Computed values

formula  case  theory  remark  result
C2H4_ads on ruthenium (10-15)  -  detailed balance with unit sticking on RPBE//rev-vdW-DF2  the same calculation in rev-vdW-DF2 missed its lab check on binding energies  log10 of the desorption rate constant in s⁻¹ (200 °C) 5.1; log10 of the desorption rate constant in s⁻¹ (300 °C) 7.0; log10 of the desorption rate constant in s⁻¹ (400 °C) 8.4
HfO2:Ce (Pca2₁, Ce on 37.5% of cation sites)  σ = 0, Hf20Ce12O64 SQS (one configuration), homogeneous P reversal through P4_2/nmc  r2SCAN+rVV10  not checked against measurements; the polar phase is strongly distorted  switching barrier 4.1 meV per formula unit; energy of the reversed state relative to the start, with the dopants left in place -8.3 meV per formula unit; spontaneous polarization (half the charge switched along c) 31.1 μC/cm²
amorphous Al2O3 with 7.2 OH/nm²  reaction O-H* + MoCp2H2 → O-MoH2(C5H5)* + CpH (MoCp2H2 = bis(cyclopentadienyl)dihydridomolybdenum) at a full inhibitor layer of (dimethylamino)trimethylsilane (bound by SiMe3(NMe2) + H* → SiC3H9* + C2H7N; 2.7 per nm²), less one molecule per cell,, 10 Pa gas pressure, 1.11 nm² cell  transition-state theory on optB88-vdW//r2SCAN+rVV10  not checked against measurements; one patch of a glass that a learned potential made; the slab has a lower form; with estimated vibrations  Arrhenius activation energy of the reaction from the adsorbed state (250 °C) 2.01 eV; log10 of the rate constant of the reaction from the adsorbed state in s⁻¹ (250 °C) -7.1; log10 of the reverse rate constant in s⁻¹ (250 °C) 5.4; log10 of the reaction probability per collision (250 °C) -14.8
(NH2 + H)/Si(100)-(2×1) (one pair on each dimer, every NH2 on the same side of the row)  etch step (*Si)2(*SiH)Si(NH2) + HF(g) → (*Si)2(*SiH)SiF + NH3(g) (HF replacing NH2), computational cell spanning 1.18 nm² in the surface plane  HSE06-D3(BJ)//r2SCAN+rVV10  r2SCAN+rVV10 missed its lab check on barriers  activation barrier (from the adsorbed state) 0.48 eV; transition-state energy (relative to the separated reactants) -0.26 eV; reverse barrier (from the adsorbed products) 0.82 eV